| Crystal | Symmetry | Functional | Net magnetic moment [μB per atom] |
|---|---|---|---|
| AgAlSe2 | R-3m | r²SCAN | 0.00 |